[r2SCAN+rVV10] B3 Sb4 Sc1 (space group Imm2), at 3 GPa: density of states within about 0.2 eV of the Fermi level = 0.484 states/eV per atom
[GGA-PBE] C1 Si1 (space group Imm2): density of states within about 0.2 eV of the Fermi level = 0.213 states/eV per atom
[GGA-PBE] P2 Ta1 Zr1 (space group P3m1), at 6 GPa: density of states within about 0.2 eV of the Fermi level = 0.909 states/eV per atom, mean Fermi velocity = 2.348 10⁵ m/s
[r²SCAN] Ac3Si (space group P63/mmc): density of states within about 0.2 eV of the Fermi level = 0.903 states/eV per atom
[PBE+D3(BJ)] Au2Ga2Se3Te (space group P3m1): density of states within about 0.2 eV of the Fermi level = 0.329 states/eV per atom
[DFT-LDA] Nb1 S2 (space group P-3m1), on the lattice of PtS2: density of states within about 0.2 eV of the Fermi level = 0.901 states/eV per atom, mean Fermi velocity = 3.182 10⁵ m/s, elastic constant C11 = 135.5 GPa, elastic constant C12 = 64.81 GPa, elastic constant C13 = 169.5 GPa, elastic constant C33 = 197.9 GPa
[vdW-DF2] Al4 Pt3 Rh1 (space group R3): density of states within about 0.2 eV of the Fermi level = 0.465 states/eV per atom
[revTPSS] C1 N3 Nb2 Zr2 (space group I4/mmm), at 10 GPa: density of states within about 0.2 eV of the Fermi level = 0.354 states/eV per atom
[DFT-LDA] C2 Ge1 Hf2 Sn1 (space group P3m1): density of states within about 0.2 eV of the Fermi level = 0.339 states/eV per atom
[r²SCAN] C1 Nb1 W1 (space group P3m1), -0.5% uniaxial strain along [11-20]: density of states within about 0.2 eV of the Fermi level = 0.346 states/eV per atom, mean Fermi velocity = 6.653 10⁵ m/s
[rev-vdW-DF2] tetragonal WSi2 (space group I4/mmm), -3% uniaxial strain along [100]: density of states within about 0.2 eV of the Fermi level = 0.128 states/eV per atom, energy relative to the unstrained cell = 15.51 meV/atom, uniaxial stress, positive in tension = -12.15 GPa
[WC] C15 MgZn2 (space group Fd-3m): density of states within about 0.2 eV of the Fermi level = 0.236 states/eV per atom
[AM05] Ag1 Mo1 (space group Cmmm), +1.5% shear strain between [010] and [100]: density of states within about 0.2 eV of the Fermi level = 0.676 states/eV per atom, mean Fermi velocity = 5.631 10⁵ m/s, energy relative to the unstrained cell = 1.530 meV/atom, shear stress = 2.098 GPa
[GGA-PBE] MoReTe4 (space group P-6m2): density of states within about 0.2 eV of the Fermi level = 0.583 states/eV per atom
[GGA-PBE] Hf2 N3 Zr2 (space group R3m), +0.8% biaxial strain in the (0001) plane: density of states within about 0.2 eV of the Fermi level = 0.658 states/eV per atom, energy relative to the unstrained cell = 2.222 meV/atom, mean in-plane stress, positive in tension = 3.176 GPa
[DFT-LDA] W3Ti2 (space group Fmmm): density of states within about 0.2 eV of the Fermi level = 1.205 states/eV per atom
[GGA-PBEsol] Nb1 Zr9 (space group P-6m2), at 10 GPa: density of states within about 0.2 eV of the Fermi level = 1.188 states/eV per atom
[GGA-PBE] Mo2 Ta2 W1 (space group I4mm): density of states within about 0.2 eV of the Fermi level = 0.500 states/eV per atom
[DFT-LDA] Ir1 Pt2 Si4 Ti1 (space group Pm) (remark: doubtful): density of states within about 0.2 eV of the Fermi level = 0.363 states/eV per atom
[GGA-PBEsol] Cu1 Fe1 Mg1 Mo1 (space group P4mm): density of states within about 0.2 eV of the Fermi level = 0.701 states/eV per atom, mean Fermi velocity = 3.176 10⁵ m/s, spin polarisation near the Fermi level = -32.51 %, largest spin moment on one atom = 2.418 μB
[GGA-PBEsol] Hf2 N3 V2 (space group R3m): density of states within about 0.2 eV of the Fermi level = 0.391 states/eV per atom
[GGA-PBEsol] Cu2 Mg1 O4 Si1 (space group P-3m1) (remark: doubtful): density of states within about 0.2 eV of the Fermi level = 0.328 states/eV per atom
[revPBE] Nb1 O6 Sc2 Sr1 (space group R32), on the lattice of SrSc2TiO6: density of states within about 0.2 eV of the Fermi level = 0.576 states/eV per atom
[LAK] N2 Ti1 V1 (space group Pmm2), +2% biaxial strain in the (010) plane, other dimensions held: density of states within about 0.2 eV of the Fermi level = 0.806 states/eV per atom, mean Fermi velocity = 1.973 10⁵ m/s, energy relative to the unstrained cell = 17.22 meV/atom, mean in-plane stress, positive in tension = 14.42 GPa